Q: What does r2SCAN+rVV10 shifted to the HSE06 gap give for C₄H₁₀N₈O₆ (space group P1̄, No. 2)?
A: The direct optical absorption onset E_onset at 1 μm⁻¹ is 2.91 eV, the calculated blueshift of the absorption onset from the bandgap is 0.00 eV, the direct optical absorption onset E_onset at 10 μm⁻¹ is 3.02 eV, the direct absorption coefficient at 589 nm is 0.00 per μm and the maximum theoretical PV efficiency for a 0.5-micrometer-thick absorber (direct absorption only) is 4.7 %.

Task: estimate the r2SCAN shifted to the HSE06 gap result for NZP-type SrZr₄P₆O₂₄.
Answer: direct optical absorption onset E_onset at 1 μm⁻¹ 6.43 eV, calculated blueshift of the absorption onset from the bandgap 0.01 eV, direct optical absorption onset E_onset at 10 μm⁻¹ 6.58 eV, direct absorption coefficient at 589 nm 0.00 per μm and maximum theoretical PV efficiency for a 0.5-micrometer-thick absorber (direct absorption only) 0.0 %

Task: estimate the r2SCAN+rVV10 shifted to the HSE06 gap result for HfNaRbS₃ (space group C2/c, No. 15).
Answer: direct optical absorption onset E_onset at 1 μm⁻¹ 3.25 eV, calculated blueshift of the absorption onset from the bandgap 0.14 eV, direct optical absorption onset E_onset at 10 μm⁻¹ 3.56 eV, direct absorption coefficient at 589 nm 0.00 per μm and maximum theoretical PV efficiency for a 0.5-micrometer-thick absorber (direct absorption only) 2.4 %

Task: estimate the r2SCAN shifted to the HSE06 gap result for ZnLi₂GeS₄ (space group Pc, No. 7).
Answer: direct optical absorption onset E_onset at 1 μm⁻¹ 4.10 eV, calculated blueshift of the absorption onset from the bandgap 0.21 eV, direct optical absorption onset E_onset at 10 μm⁻¹ 4.33 eV, direct absorption coefficient at 589 nm 0.00 per μm and maximum theoretical PV efficiency for a 0.5-micrometer-thick absorber (direct absorption only) 0.0 %

Q: What does r2SCAN shifted to the HSE06 gap give for CaBa₂O₃ (space group P3̄m1, No. 164)?
A: The direct optical absorption onset E_onset at 1 μm⁻¹ is 3.82 eV, the calculated blueshift of the absorption onset from the bandgap is 0.16 eV, the direct optical absorption onset E_onset at 10 μm⁻¹ is 5.21 eV, the direct absorption coefficient at 589 nm is 0.00 per μm and the maximum theoretical PV efficiency for a 0.5-micrometer-thick absorber (direct absorption only) is 0.2 %.

Q: What does r2SCAN+rVV10 shifted to the HSE06 gap give for PtC₆N₄H₁₂Cl₂ (space group P1̄, No. 2)?
A: The direct optical absorption onset E_onset at 1 μm⁻¹ is 4.52 eV, the calculated blueshift of the absorption onset from the bandgap is 0.15 eV, the direct optical absorption onset E_onset at 10 μm⁻¹ is 5.28 eV, the direct absorption coefficient at 589 nm is 0.00 per μm and the maximum theoretical PV efficiency for a 0.5-micrometer-thick absorber (direct absorption only) is 0.0 %.

Q: What does r2SCAN shifted to the HSE06 gap give for GaCd₂LiS₄ (space group I4̄2m, No. 121)?
A: The direct optical absorption onset E_onset at 1 μm⁻¹ is 3.11 eV, the calculated blueshift of the absorption onset from the bandgap is 0.03 eV, the direct optical absorption onset E_onset at 10 μm⁻¹ is 4.05 eV, the direct absorption coefficient at 589 nm is 0.00 per μm and the maximum theoretical PV efficiency for a 0.5-micrometer-thick absorber (direct absorption only) is 3.4 %.

Q: What does r2SCAN+rVV10 shifted to the HSE06 gap give for Ag2AsCl5 (space group P1)?
A: The direct optical absorption onset E_onset at 1 μm⁻¹ is 3.63 eV, the calculated blueshift of the absorption onset from the bandgap is 0.61 eV, the direct optical absorption onset E_onset at 10 μm⁻¹ is 4.04 eV, the direct absorption coefficient at 589 nm is 0.00 per μm and the maximum theoretical PV efficiency for a 0.5-micrometer-thick absorber (direct absorption only) is 1.3 %.